| compound | space group | case | measured | method | ionization potential [eV] |
|---|---|---|---|---|---|
| galena (PbS) | Fm-3m | (0 0 1) facet, d_slab = 17.7 Å | PbS (Fm-3m): ionisation energy = 5 eV (photoemission threshold) | TPSS | 4.33 |
| (11-20) ordered Ga0.5Al0.5N surface | P3m1 | d_slab = 9.5 Å | - | HSE06@PBE | 6.71 |